DFT results

| crystal | space group | case | method | remark | result | measured |
|---|---|---|---|---|---|---|
| MgHgTe2 | Pmn21 | at 1 GPa | HSE06 hybrid DFT | without LO-TO splitting | highest optical phonon frequency at Γ 272 cm⁻¹ | - |
| D022 VNi3 | I4/mmm | - | AM05 | - | lowest zone-center optical phonon frequency (negative if imaginary) 230.7 cm⁻¹ | - |
| ZnGaAsS | R3m | +1.5% biaxial strain in the (0001) plane | MACE-MPA-0 (machine-learned potential) | - | strain-induced change in total energy 4.348 meV per atom; ⟨σ_∥⟩ (tension positive) 2.054 GPa | - |
| HfCl4 | I-42m, no. 121 | at the lattice parameters of TiCl4 | vdW-DF-cx | - | lowest zone-center optical phonon frequency (negative if imaginary) 73.21 cm⁻¹ | - |
| Zn4SeSPo2 | I-4, no. 82 | +2% [110] uniaxial strain | HSE06 hybrid DFT | - | lowest zone-center optical phonon frequency (negative if imaginary) 52.77 cm⁻¹ | - |
| RhIrCa | Imma, no. 74 | - | HSE06 hybrid DFT | - | ΔH_f -0.46 eV atom⁻¹ | - |
| Ca2SrSSe2 | Immm, no. 71 | - | r2SCAN meta-GGA | - | atomic volume 26.6 Å^3/atom | - |
| cinnabar (HgS) | - | under biaxial strain of +1.6% in the (11-20) plane, other dimensions fixed | HSE06+D3(BJ) | - | calculated lowest direct bandgap 2.313 eV; strain-induced change in total energy 2.245 meV per atom; ⟨σ_∥⟩ (tension positive) 0.935 GPa | unstrained HgS (hexagonal, P3121): band gap 2.0 eV (300 K) |
| Sc4PSe3 | Pm-3m, no. 221 | -1% (111) biaxial strain | HSE03 | - | calculated bandgap 0.00 eV | - |
| ordered Hf0.25Ti0.75N | I4/mmm, no. 139 | - | MACE-MPA-0 (machine-learned potential) | - | atomic volume 10.2 Å^3/atom | - |
| Ga3NP2 | C222 | on the lattice of Al3NP2 | DFT-LDA | doubtful: the gap is so narrow that the bands may be crossed or inverted | calculated lowest direct bandgap 0.122 eV | - |
| CaLi2OSe | P4/mmm, no. 123 | - | SevenNet-l3i5 (machine-learned potential) | - | lowest zone-center optical phonon frequency (negative if imaginary) -39.60 cm⁻¹ | - |